When cubic CTa (+1.5% uniaxial strain along [001]) is calculated with DFT (PBEsol), the N(E) within ~0.2 eV of E_F is 0.317 states/eV per atom, the mean carrier speed at the Fermi energy is 9.480 10⁵ m/s, the strain-induced change in total energy is 5.849 meV per atom and the σ (uniaxial, tension positive) is 11.11 GPa.